DFT-PBEsol gives Hf2HgO6Zn (space group R3, No. 146) (remark: doubtful: the cell and its end members may not have kept one structure) a mixing energy relative to HfZnO3 and HfHgO3 in the R32 structure of -8.003 meV atom⁻¹.